[LAK on r2SCAN geometries] glassy InGaZnO4, O atom (bonded to 2 In and 1 Ga; 3.32 Å from the defect) at interstitial H (charge +1; as a hydroxyl; nearest metals In at 2.4 Å, In at 2.6 Å, Ga at 2.9 Å, In at 3.0 Å and Ga at 3.1 Å) (remark: such values missed their lab check; a learned potential made the glass): quadrupole coupling C_Q of ¹⁷O = 4.20 MHz